DFT results

## As2Ga2ORb2 (space group C2/m)
r²SCAN results
mean distance from Ga to its nearest neighbour: 1.885 Å

## Y5Ga3Ge (space group Cm)
r²SCAN results
mean distance from Ga to its nearest neighbour: 2.592 Å
mean distance from Ge to its nearest neighbour: 2.596 Å

## In3Ga3NP4As (space group P1)
r²SCAN results
mean distance from Ga to its nearest neighbour: 2.212 Å

## In2Al3GaN2As4 (space group P1)
PBEsol results
mean distance from Ga to its nearest neighbour: 2.184 Å

## AlGa4NP4 (space group P1)
HSE06 results
mean distance from Ga to its nearest neighbour: 2.092 Å

## InGa5Al2N4P4 (space group P1)
r²SCAN results
mean distance from Ga to its nearest neighbour: 2.042 Å